Simulation summary

[PBEsol on HSE06 geometries] C (carbon) (Fd-3m, cubic), oxygen–oxygen defect pair (O(C)–O(C)), charge +1, spin 1/2, about Cs symmetry, nucleus: C with 3 C at 1.47 to 1.49 Å, with the most spin: ¹³C Fermi contact term a = 122 MHz, b(¹³C) (where A∥ = a + 2b) = 66.2 MHz, spin density integrated over the atom's Voronoi cell = 0.557 electrons